gaseous TaF4(OH), name: tetrafluoro(hydroxo)tantalum by G0W0@ωB97X-D3(BJ)//ωB97X-D3(BJ) (remark: not checked against measurements) -> binding energy of occupied level 7 counted down from the HOMO, degenerate levels counted once 16.8 eV, binding energy of occupied level 8 counted down from the HOMO, degenerate levels counted once 17.2 eV, binding energy of occupied level 9 counted down from the HOMO, degenerate levels counted once 17.7 eV, binding energy of occupied level 10 counted down from the HOMO, degenerate levels counted once 19.0 eV, binding energy of occupied level 11 counted down from the HOMO, degenerate levels counted once 32.3 eV, binding energy of occupied level 12 counted down from the HOMO, degenerate levels counted once 36.0 eV
gaseous Cu(CO)2, name: dicarbonylcopper by G0W0@ωB97X-D3(BJ)//ωB97X-D3(BJ) (remark: not checked against measurements) -> binding energy of occupied level 7 counted down from the HOMO, degenerate levels counted once 15.2 eV, binding energy of occupied level 8 counted down from the HOMO, degenerate levels counted once 15.3 eV, binding energy of occupied level 9 counted down from the HOMO, degenerate levels counted once 15.8 eV, binding energy of occupied level 10 counted down from the HOMO, degenerate levels counted once 15.8 eV, binding energy of occupied level 11 counted down from the HOMO, degenerate levels counted once 16.5 eV, binding energy of occupied level 12 counted down from the HOMO, degenerate levels counted once 18.9 eV